DFT results

crystal & space group & case & method & theoretical widest gap near the Fermi level [eV] & theoretical gap between filled and empty levels [eV] \\
\hline
ordered MoS₁.₂₅Se₀.₇₅ & P3m1 & neutral Se-on-S antisite (site 1 of 5), 36-atom host supercell & HSE06+D3(BJ) & 0.581 & 0.581 \\